First-principles data

low-density amorphous InGaZnO4 (5.53 g/cm³), O atom (neighbours Ga at 1.90 Å (which has 4 O), Ga at 1.95 Å (4 O), Zn at 2.09 Å (4 O), In at 2.31 Å (4 O); 2.86 Å from the defect) at an O vacancy (charge +2; the missing O was bonded to 1 In and 2 Ga; nearest metals In at 2.1 Å, Ga at 2.6 Å, Ga at 2.6 Å, In at 3.3 Å and Zn at 3.4 Å); r2SCAN meta-GGA (remark: not checked against measurements; a learned potential made the glass; without the cell's charged background, about 0.2 eV higher per unit of positive charge; with the core hole its sign may differ); initial-state ΔBE(O 1s) vs. the O mean in the defect-free film 1.58 eV; initial-state chemical shift of the O 1s XPS binding energy from the same atom's defect-free value 0.43 eV